compound	symmetry	system	theory	remark	result
LaAuGa2Al4	P4/mmm	Hg substituting for Au, 12.5% Hg	r²SCAN	doubtful	density of states within about 0.4 eV of the Fermi level 0.280 states/eV per atom
Sn4Ir4Ca3	I-42m, no. 121	-	r²SCAN	-	density of states within about 0.4 eV of the Fermi level 0.446 states/eV per atom
Bi4SnSc5	I4/m, no. 87	Pb-on-Bi substitution, site fraction 1/12	r²SCAN+SOC	-	density of states within about 0.4 eV of the Fermi level 0.377 states/eV per atom
Cr2NiS4	I41/amd, no. 141	Cd-on-Ni substitution, site fraction 1/4	r²SCAN	doubtful	density of states within about 0.4 eV of the Fermi level 0.263 states/eV per atom; spin polarisation near the Fermi level 31.19 %; net spin moment of the cell 21.22 μB; largest spin moment on one atom 2.871 μB
NiIr4Ca2P3	P-4m2, no. 115	-	r²SCAN+SOC	-	density of states within about 0.4 eV of the Fermi level 0.512 states/eV per atom
GaTi4C2As	P-6m2, no. 187	Ta-on-Ti substitution (site 2 of 2), site fraction 1/16	GGA-PBEsol	-	density of states within about 0.4 eV of the Fermi level 0.469 states/eV per atom
Sn4Ge11Si	P3m1	-	HSE06	-	density of states within about 0.4 eV of the Fermi level 0.079 states/eV per atom
Rh2AgGa2	P4/mbm	neutral Ga vacancy, 30-atom cell	HSE06	-	density of states within about 0.4 eV of the Fermi level 0.332 states/eV per atom
Sc4ZrPd5	P4/mmm	-	HSE12	-	density of states within about 0.4 eV of the Fermi level 0.521 states/eV per atom
InAu3Ag	C2/c, no. 15	-	optB86b-vdW	-	density of states within about 0.4 eV of the Fermi level 0.291 states/eV per atom
GaZn2LaGe	P4/nmm, no. 129	neutral Ge-on-Ga antisite, supercell size: 40 atoms	GGA-PBEsol	-	density of states within about 0.4 eV of the Fermi level 0.282 states/eV per atom
W4Ta2CN5	P3m1, no. 156	-	HISS	-	density of states within about 0.4 eV of the Fermi level 0.275 states/eV per atom
PtMn2Ge	P4/mmm, no. 123	In-on-Ge substitution, site fraction 1/8	r²SCAN	-	density of states within about 0.4 eV of the Fermi level 0.519 states/eV per atom; spin polarisation near the Fermi level -2.69 %; net spin moment of the cell 63.39 μB; largest spin moment on one atom 3.998 μB
CoPt2Ni2	I4mm	-	r²SCAN+rVV10	-	density of states within about 0.4 eV of the Fermi level 1.029 states/eV per atom; spin polarisation near the Fermi level -65.74 %; largest spin moment on one atom 2.151 μB
IrRuLa2P2O2	P-4m2, no. 115	neutral N interstitial defect, supercell size: 32 atoms	HSE06	-	density of states within about 0.4 eV of the Fermi level 0.098 states/eV per atom
ReWNb2Se8	Pmm2, no. 25	neutral Re-on-Se antisite (site 4 of 4), supercell size: 24 atoms	r²SCAN+rVV10	doubtful	density of states within about 0.4 eV of the Fermi level 0.299 states/eV per atom; spin polarisation near the Fermi level 3.40 %; net spin moment of the cell 0.545 μB
Y2CrFe	R3m	-	HSE06	-	density of states within about 0.4 eV of the Fermi level 0.762 states/eV per atom
δ-Ni2Al3	-	Pt-on-Al substitution (6-fold site), site fraction 1/18	HSE06	-	density of states within about 0.4 eV of the Fermi level 0.288 states/eV per atom
Pt9Mg2Ca	R-3m, no. 166	neutral Pt vacancy (12-fold site), supercell size: 36 atoms	HISS	-	density of states within about 0.4 eV of the Fermi level 0.421 states/eV per atom
AlCo4Ti3	P4/mmm, no. 123	Pb-on-Al substitution, site fraction 1/4	GGA-PBEsol	-	density of states within about 0.4 eV of the Fermi level 0.890 states/eV per atom; spin polarisation near the Fermi level 14.81 %; net spin moment of the cell 10.78 μB; largest spin moment on one atom 0.762 μB
WAs4	C2/c, no. 15	-	v2-sregTM	-	density of states within about 0.4 eV of the Fermi level 0.272 states/eV per atom
LaIrSiP	P4/nmm	-	MS1	-	density of states within about 0.4 eV of the Fermi level 0.319 states/eV per atom
Si27PC4	P1, no. 1	pair in the middle configuration	GFN1-xTB (tight binding)	-	density of states within about 0.4 eV of the Fermi level 0.224 states/eV per atom
TiIr2Cu	P4/mmm	Zn substituting for Cu, 1 in 8	BEEF-vdW	-	density of states within about 0.4 eV of the Fermi level 0.747 states/eV per atom